crystal  space group  functional  E_f [eV atom⁻¹]
cubic ZrAgZn2  Fm-3m, #225  PET-OMat-S (machine-learned potential)  -0.19